Computed values

crystal  space group  system  method  result
Mg2Y3Al  P-3m1  -  r²SCAN  bulk modulus 52 GPa
Sc$_6$UO$_{12}$  R$\bar{3}$  -  PBEsol  volume 11.7 Å³ per atom
VCuAl  P4/nmm  -1% (100) biaxial strain  r²SCAN  density of states within about 0.2 eV of the Fermi level 0.503 states/eV per atom; energy relative to the unstrained cell 2.017 meV/atom; mean in-plane stress, positive in tension -2.197 GPa
MgLa$_2$SiS$_6$  R$\bar{3}$  -  PBEsol+D3  calculated band gap 1.26 eV